Simulation summary

Formula  Space group  Theory  Magnetic moment [μB/atom]
orthorhombic manganese(II) telluride  Cmc21, no. 36  PBEsol+U  0.00